Calculated properties

[DFT-PBEsol] low-cristobalite SiO2(101) (single-silanol coverage: 4.9 nm⁻²), band of the La-O stretch of O bonded to Hf and La (mixed with the skeletal bend at Hf bonded to three N and O; 2 modes per cell) at the reacting site after the step La-O-H* + Hf(NMe2)4 → La-O-Hf(NMe2)3* + HNMe2 (earlier: LaCp3 binds at O-H and loses Cp as CpH, then H2O replaces the grafted group's Cp with OH, releasing CpH (twice)), simulation cell of 1.6 nm² (remark: not checked against measurements; another conformer than in r2SCAN+rVV10; other bonds also changed, which the equation doesn't show; the product may have lower forms; less sure, as it couples to atoms that were held; rough, from few k-points): infrared intensity (per cell, summed over both in-plane directions) = 420 km/mol
[rev-vdW-DF2] NH2/NH-terminated β-Si3N4(0001) (6.0 NH2 nm⁻², 6.0 NH nm⁻²), band of the antisymmetric N-H stretch of hydrogen-bonded NH2 bonded to Hf and Si (one mode per cell) at the reacting site before the step N-HfCl3* + N2H4 → N-HfCl2(NHNH2)* + HCl (earlier: HfCl4 binds at N-H and loses Cl as HCl), simulation cell of 1.5 nm² (remark: not checked against measurements): infrared intensity (per cell, field normal to the surface) = 25 km/mol
[r2SCAN+rVV10] clean (0001) surface of ruthenium, band of the skeletal bend at CH2 bonded to C and two Ru (mixed with the symmetric Ru-C stretch of CH2 bonded to C and two Ru; one mode per cell) at the reacting site after the step Et* → CH2=CH2* + H* (earlier: Et is adsorbed alone), simulation cell of 1.0 nm² (remark: not checked against measurements; the product may have lower forms): infrared intensity (per cell, field normal to the surface) = 0.0 km/mol
[DFT-PBEsol] H-capped (001) face of silicon with 2×1 periodicity, band of the wag of BH2 bonded to two Ge (one mode per cell) at the reacting site after the step BH3(g) + H* → BH2* + H2(g) (at a surface Ge atom next to Ge), simulation cell of 2.4 nm² (remark: not checked against measurements; the product may have lower forms): infrared intensity (per cell, field normal to the surface) = 2.4 km/mol
[r2SCAN+rVV10] amorphous InGaZnO4 with 6.9 OH/nm², band of the O-H stretch of hydrogen-bonded OH bonded to Ga and In (one mode per cell) at the reacting site before the step O-H* + O-MoO2Cl* → (O)2MoO2* + HCl (earlier: MoO2Cl2 binds at O-H and loses Cl as HCl), simulation cell of 1.2 nm² (remark: not checked against measurements; one small patch, and a learned potential made the glass): infrared intensity (per cell, field normal to the surface) = 86 km/mol